C1 Mo1 N1 Zr1 in P3̄m1, No. 164 by DFT (PBE) => volume 11.6 Å³ per atom